## Ir(111) slab with a p(2×2) array of O adatoms in threefold fcc positions (¼ monolayer), F atom (bonded to Mo, and to Ir of the surface; one of 2 alike) of intact adsorbed MoF6, areal coverage of 0.98 per square nanometer
RPBE ΔSCF on r2SCAN+rVV10 geometries results
remark: not checked against measurements; partly dissociated, with a bond stretched by over 18%; a bond of the surface opens
core-level F 1s binding-energy shift (relative to F bonded to Mo in gaseous MoF6, after adding the adsorbate-free surface's work function): -4.55 eV